First-principles data

At the DFT-r2SCAN level, CoGaGe in Pnma (remark: metallic, and in good metals electrons carry most of the heat) shows a B/G of 2.11, a longitudinal acoustic velocity of 5.13 km/s, a transverse sound velocity of 2.77 km/s, an average sound speed v_avg of 3.09 km/s, a Debye temp. of 378 K and a theoretical minimum κ_L of 1.0 W/(m K). At the DFT-r2SCAN level, RbAg(NO3)2 in P21/c shows a B/G of 2.50, a longitudinal acoustic velocity of 3.27 km/s, a transverse sound velocity of 1.67 km/s, an average sound speed v_avg of 1.87 km/s, a Debye temp. of 228 K and a theoretical minimum κ_L of 0.62 W/(m K). According to DFT-r2SCAN, Pd8AgGa2 in C2/m (remark: metallic, and in good metals electrons carry most of the heat) has a B/G of 3.75, a longitudinal acoustic velocity of 4.42 km/s, a transverse sound velocity of 1.96 km/s, an average sound speed v_avg of 2.21 km/s, a Debye temp. of 267 K and a theoretical minimum κ_L of 0.76 W/(m K). At the DFT-r2SCAN level, Mn5Pd4Au in P4/mmm (remark: metallic, and in good metals electrons carry most of the heat) shows a B/G of 2.12, a longitudinal acoustic velocity of 4.74 km/s, a transverse sound velocity of 2.55 km/s, an average sound speed v_avg of 2.85 km/s, a Debye temp. of 343 K and a theoretical minimum κ_L of 0.90 W/(m K). At the r2SCAN+rVV10 level, AgSnP2Se6 in C2 (remark: metallic, and in good metals electrons carry most of the heat) shows a B/G of 2.10, a longitudinal acoustic velocity of 2.97 km/s, a transverse sound velocity of 1.60 km/s, an average sound speed v_avg of 1.79 km/s, a Debye temp. of 182 K and a theoretical minimum κ_L of 0.40 W/(m K). At the DFT-r2SCAN level, Ir2Zn5 in C2/c (remark: metallic, and in good metals electrons carry most of the heat) shows a B/G of 2.57, a longitudinal acoustic velocity of 3.98 km/s, a transverse sound velocity of 2.01 km/s, an average sound speed v_avg of 2.26 km/s, a Debye temp. of 279 K and a theoretical minimum κ_L of 0.77 W/(m K). According to DFT-r2SCAN, Pr4O4Se3 in Amm2 has a B/G of 2.52, a longitudinal acoustic velocity of 4.55 km/s, a transverse sound velocity of 2.32 km/s, an average sound speed v_avg of 2.60 km/s, a Debye temp. of 282 K and a theoretical minimum κ_L of 0.68 W/(m K). At the DFT-r2SCAN level, CaY2Zn9 in R-3m (remark: metallic, and in good metals electrons carry most of the heat) shows a B/G of 1.81, a longitudinal acoustic velocity of 4.56 km/s, a transverse sound velocity of 2.58 km/s, an average sound speed v_avg of 2.86 km/s, a Debye temp. of 325 K and a theoretical minimum κ_L of 0.79 W/(m K). At the DFT-r2SCAN level, Y2Pd3 in Immm (remark: metallic, and in good metals electrons carry most of the heat) shows a B/G of 3.59, a longitudinal acoustic velocity of 4.24 km/s, a transverse sound velocity of 1.91 km/s, an average sound speed v_avg of 2.15 km/s, a Debye temp. of 234 K and a theoretical minimum κ_L of 0.60 W/(m K). According to r2SCAN+rVV10, Sb3AsS6 in P2_1/m has a B/G of 3.19, a longitudinal acoustic velocity of 2.96 km/s, a transverse sound velocity of 1.39 km/s, an average sound speed v_avg of 1.57 km/s, a Debye temp. of 160 K and a theoretical minimum κ_L of 0.38 W/(m K). At the DFT-r2SCAN level, Ti4AlCO2 in P63/mmc (remark: metallic, and in good metals electrons carry most of the heat) shows a B/G of 1.56, a longitudinal acoustic velocity of 8.67 km/s, a transverse sound velocity of 5.10 km/s, an average sound speed v_avg of 5.65 km/s, a Debye temp. of 746 K and a theoretical minimum κ_L of 2.1 W/(m K). According to DFT-r2SCAN, ordered MnGa0.25Al0.75 in Pmmm (remark: metallic, and in good metals electrons carry most of the heat) has a B/G of 1.27, a longitudinal acoustic velocity of 6.04 km/s, a transverse sound velocity of 3.74 km/s, an average sound speed v_avg of 4.13 km/s, a Debye temp. of 510 K and a theoretical minimum κ_L of 1.3 W/(m K). According to DFT-r2SCAN, Mo2RhIr5 in Amm2 (remark: metallic, and in good metals electrons carry most of the heat) has a B/G of 1.83, a longitudinal acoustic velocity of 5.80 km/s, a transverse sound velocity of 3.26 km/s, an average sound speed v_avg of 3.63 km/s, a Debye temp. of 445 K and a theoretical minimum κ_L of 1.2 W/(m K). According to DFT-r2SCAN, Sc6As2Te3S in C2/m (remark: metallic, and in good metals electrons carry most of the heat) has a B/G of 1.54, a longitudinal acoustic velocity of 5.37 km/s, a transverse sound velocity of 3.17 km/s, an average sound speed v_avg of 3.51 km/s, a Debye temp. of 371 K and a theoretical minimum κ_L of 0.82 W/(m K). According to DFT-r2SCAN, V6W5Al in Immm (remark: metallic, and in good metals electrons carry most of the heat) has a B/G of 2.72, a longitudinal acoustic velocity of 5.44 km/s, a transverse sound velocity of 2.70 km/s, an average sound speed v_avg of 3.03 km/s, a Debye temp. of 371 K and a theoretical minimum κ_L of 1.0 W/(m K). At the DFT-r2SCAN level, La6N5 in C2/m (remark: metallic, and in good metals electrons carry most of the heat) shows a B/G of 1.71, a longitudinal acoustic velocity of 4.93 km/s, a transverse sound velocity of 2.83 km/s, an average sound speed v_avg of 3.14 km/s, a Debye temp. of 343 K and a theoretical minimum κ_L of 0.79 W/(m K).